DFT results

RuTlF$_6$ in R$\bar{3}$m, rhombohedral; HSE06; volume 17.6 Å³/atom
ordered Hf$_{1.5}$Ti$_{0.5}$VSi$_2$Ge in Pmm2, orthorhombic; PBEsol; volume 15.4 Å³/atom
NbOBr$_2$ in C2, monoclinic; MACE-MPA-0+D3(BJ) (machine-learned potential); volume 22.8 Å³/atom
ordered Ga$_{0.6}$Al$_{0.4}$P$_{0.8}$Sb$_{0.2}$ in R3m, rhombohedral; r²SCAN; volume 21.9 Å³/atom